First-principles data

With r²SCAN, we obtain for Zn<sub>3</sub>ScAlO<sub>6</sub> [#160] a ΔH<sub>f</sub> of -2.50 eV/atom.
With r²SCAN+rVV10, we obtain for KCoTiO4 [C2] a ΔH<sub>f</sub> of -2.39 eV/atom.
With r²SCAN, we obtain for LaPdCd<sub>2</sub> [#63] a ΔH<sub>f</sub> of -0.64 eV/atom.
With r²SCAN, we obtain for AcPO<sub>4</sub> [#180] a ΔH<sub>f</sub> of -3.29 eV/atom.
With r²SCAN, we obtain for Hg<sub>3</sub>GeF<sub>6</sub> [#166] a ΔH<sub>f</sub> of -1.87 eV/atom.
Calculations on Li2CaCu2As2 [R-3m] with PBEsol yield a ΔH<sub>f</sub> of -0.66 eV/atom.
Calculations on Tl4MoO5 [I4] with r²SCAN yield a ΔH<sub>f</sub> of -1.34 eV/atom.
With r²SCAN+rVV10, we obtain for NaBa<sub>4</sub>Nb<sub>3</sub>S<sub>12</sub> [#1] a ΔH<sub>f</sub> of -1.69 eV/atom.
Calculations on Hg<sub>3</sub>Ge<sub>3</sub>Si<sub>5</sub>O<sub>17</sub> [#1] with r²SCAN yield a ΔH<sub>f</sub> of -2.19 eV/atom.
Calculations on SrCaCdSb<sub>2</sub> [#36] with HSE06 yield a ΔH<sub>f</sub> of -0.97 eV/atom.
With r²SCAN, we obtain for BiPaO<sub>4</sub> [#141] a ΔH<sub>f</sub> of -2.83 eV/atom.
Calculations on SbI2F [Imm2] with rev-vdW-DF2 yield a ΔH<sub>f</sub> of -0.96 eV/atom.